DFT results

initially clean anatase TiO2(101) after adsorption of 0.9 HBr/nm², 1.16 nm² surface cell by r2SCAN+rVV10 (remark: from a provisional projection) -> mean ICOHP of the intact back bonds to Ti before the modification (surface O bonded to 1 H of the added atoms) -5.92 eV, mean ICOHP of the intact back bonds to Ti after the modification (surface O bonded to 1 H of the added atoms) -3.67 eV